First-principles data

## W2Ti4Si3C3 (space group C2/c)
DFT (r2SCAN) results
absorption cross section per unit volume of a small sphere in water from 400 to 700 nm: 14 μm²/μm³
absorption cross section per unit volume of a small sphere in water from 700 to 1350 nm: 6.4 μm²/μm³